Simulation summary

1. Mg$_{2}$Ca$_{2}$As$_{2}$O (001) (I4/mmm): r²SCAN+rVV10 surface formation energy 0.65 J/m2
2. InZn$_{3}$AgS$_{5}$ (P1), C$_{i}$ center: the study of a defect (r²SCAN, against HSE06's band edges) formation energy of the defect with the Fermi level at mid-gap, under growth conditions that favour it 4.46 eV, ΔE$_{f}$ of the interstitial (E$_{F}$ at mid-gap, μ of the pure element) 4.46 eV
3. ScTlS$_{2}$ (P6$_{3}$/mmc): r2SCAN meta-GGA net magnetization 0.00 μB per atom
4. ULaO$_{4}$ (R-3m): r2SCAN meta-GGA volume 14.0 Å³/atom
5. Pd$_{7}$B$_{3}$ (21-31) (P6$_{3}$mc): r2SCAN meta-GGA surface formation energy 1.60 J/m2
6. α-Sm$_{2}$S$_{3}$: r2SCAN meta-GGA volume 23.0 Å³/atom
7. cubic perovskite Rh$_{3}$ScB: r2SCAN meta-GGA ρ$_{calc}$ 8.84 g/cm^3, energy relative to competing phases -30 meV/atom, cohesive energy per atom 6.11 eV per atom, electronic density of states at the Fermi level N(E$_{F}$) 0.68 per eV per atom
8. ScZr2Co (Pnma), (010) surface, no spin: r2SCAN meta-GGA surface formation energy 1.75 J/m2